{"formula": "hexagonal praseodymium(III) oxide", "xc": "r2SCANh", "remark": "4f levels left out", "calculated lowest direct bandgap [eV]": 5.32}
{"formula": "niobium iron antimonide", "sg": "F-43m", "xc": "rev-vdW-DF2", "volume [Å³ per atom]": 17.4}